strontium iron ruthenium arsenide (SrFeRuAs2) [I-4m2] was studied in r2SCAN, where its Fermi-level density of states equals 0.20 per eV per atom. Within HSE06, the Nb-Os-Pt-Sn compound Nb2OsPtSn2 [I-42d] is found to have a calculated minimum direct band gap of 1.25 eV, a calculated band gap including spin-orbit coupling of 1.00 eV and a calculated direct gap Eg,dir with spin-orbit coupling included of 1.23 eV. C12H8Cl2CoN4S2 [P-1] was studied in r2SCAN+rVV10, where its stiffness matrix element C44 equals 5.4 GPa, its stiffness matrix element C55 equals 7.1 GPa, its stiffness matrix element C66 equals 9.5 GPa, its stiffness matrix element C14 equals -0.5 GPa, its stiffness matrix element C15 equals 0.4 GPa and its stiffness matrix element C16 equals -3.5 GPa. Within r2SCAN+rVV10, C5H7ClN2NiO4 [Pna21] is found to have a mean Bader atomic volume of nickel of 9.0 Å³, a mean Bader atomic volume of carbon of 8.6 Å³, a mean Bader atomic volume of oxygen of 17.0 Å³, a mean Bader atomic volume of nitrogen of 12.3 Å³, a mean Bader atomic volume of hydrogen of 3.6 Å³ and a mean Bader atomic volume of chlorine of 31.7 Å³. the Ca-In-Ga compound Ca3In3Ga8 [Immm] was studied in r2SCAN, where its heat of formation equals -0.39 eV/atom. Within r2SCAN+rVV10, lithium thallium scandium chloride (Li2TlScCl6) [R-3] is found to have a conduction-band effective mass parallel to the ab plane of 3.0 mₑ and an electron effective mass along c of 2.4 mₑ. Within r2SCAN, lanthanum palladium aluminum silicide (La2Pd4AlSi3) [P-4m2] is found to have a ρ × λ (worst axis) of 39.8 ×10⁻¹⁶ Ω m². Within r2SCAN, Cu3Te2Se [Imm2] is found to have a Drude plasma energy ħΩ_p of 4.85 eV, a Fermi velocity vF (rms) of 5.41 ×10⁵ m/s, a figure of merit ρ0λ of 12.1 ×10⁻¹⁶ Ω m², a minimum plasma energy ħω_p of 4.11 eV, a maximum Drude plasma frequency of 5.44 eV and a product of resistivity and electron mean free path along the most favourable axis of 9.61 ×10⁻¹⁶ Ω m².